Simulation summary

compound & space group & case & method & remark & result \\
\hline
RbScSeS & Pm & (3+3) SL & HSE06 hybrid DFT & - & mean distance from S to its 3 nearest neighbours 2.625 Å; mean distance from Se to its 3 nearest neighbours 2.739 Å \\
Nb$_2$S$_3$ & P2$_1$/m & - & r2SCAN meta-GGA & doubtful: the cell's symmetry or starting geometry may have kept it from a lower structure & mean distance from S to its 3 nearest neighbours 2.495 Å \\